Computed values

According to ωB97X-D3(BJ), an intermediate of the gas-phase ligand exchange MoF5 + AlI3 → MoF4I + AlFI2 (doublet, with both the old and the new bonds) has a r(Mo–F) of the scissile bond of 2.10 angstrom, a bond order (Mayer) of the Mo–F bond broken on going from reactants to products of 0.34, a r(Al–I) of the scissile bond of 2.62 angstrom, a bond order (Mayer) of the Al–I bond broken on going from reactants to products of 0.62, a Mo–I distance (bond formed in the reaction) of 2.78 angstrom and a MBO of the Mo–I bond that forms in the reaction of 0.83.